YNaTe$_4$O$_{10}$ (space group P4$_2$/nbc) was studied in B3LYP, where its E$_f$ equals -1.6 eV/atom. Within HSEsol, Cr23C6 (space group Fm-3m) is found to have an E$_f$ of 0.2 eV/atom. When it is measured, the formation enthalpy is -328.4 kJ/mol, or -0.1174 eV/atom (cubic, 298 K).